Simulation summary

WC gives V_Ta^{×} in Ta4CoSi (I422, no. 97) (24-atom supercell) a density of states within about 0.4 eV of the Fermi energy of 0.882 states/eV per atom.